Calculated properties

| crystal | space group | system | method | calculated band gap [eV] | measured |
|---|---|---|---|---|---|
| tetragonal SiS2 | - | - | HSE | 4.23 | - |
| KNa2VSe4 | I-42m, no. 121 | - | WC | 0.84 | - |
| YAlO3 | R-3c | -1.2% biaxial strain in the (0001) plane | HSE | 6.89 | - |
| Pb2CaSbBr2Cl | P4/mmm, no. 123 | - | rev-vdW-DF2 | 0.00 | - |
| RbKNa2S2 | P4mm, no. 99 | - | LMBJ | 4.95 | - |
| Cu2Se | Pn-3m | - | HSE | 2.84 | Cu2Se (cubic, Fm-3m): band gap = 1.4 eV (indirect) |
| La3CaAu | Pm-3m, no. 221 | - | M11-L | 0.00 | - |
| IrPdCuGa | F-43m, no. 216 | at a pressure of 2.5 GPa | MS2 | 0.00 | - |